Computed values

Ti$_{2}$SiGe$_{3}$ (space group C2, monoclinic), (100) slab, 8.7 Å thin film by PW91 → N(E) within ~0.2 eV of E$_{F}$ 0.565 states/eV per atom
TiMoGe$_{2}$Si$_{2}$ (space group C2, monoclinic) by DFT (PBEsol) → N(E) within ~0.2 eV of E$_{F}$ 0.457 states/eV per atom
Hf$_{5}$ZrN$_{6}$ (space group C2/m, monoclinic), (100) slab, 9.7 Å thin film by DFT (PBEsol) → N(E) within ~0.2 eV of E$_{F}$ 0.363 states/eV per atom
cadmium oxide, film, in (110) orientation,, ≈14 Å thick, Cd → Cu substitution at the outermost Cd sites by DFT-LDA → N(E) within ~0.2 eV of E$_{F}$ 0.343 states/eV per atom
CoAl, (001) film, about 12 Å thick (on the ordered crystal's own axes), with Ag for the outermost Al by optB86b-vdW → N(E) within ~0.2 eV of E$_{F}$ 0.942 states/eV per atom, DOS spin polarization near E$_{F}$ -46.46 %, maximum site-projected spin moment 1.297 μ_B
HfTi$_{2}$NbN$_{4}$ (space group C2/m, monoclinic) by DFT (PBEsol) → N(E) within ~0.2 eV of E$_{F}$ 0.378 states/eV per atom
RhCo, film, in (100) orientation,, film thickness ca. 8 Å, {0001} surface in the underlying hexagonal setting, Al substitution at the outermost Co positions by DFT (PBEsol) → N(E) within ~0.2 eV of E$_{F}$ 1.124 states/eV per atom, DOS spin polarization near E$_{F}$ -25.75 %, maximum site-projected spin moment 1.672 μ_B
hexagonal NiSe (space group P63/mmc), (10-10) surface, 12.5 Å film by DFT (PBE) → N(E) within ~0.2 eV of E$_{F}$ 0.632 states/eV per atom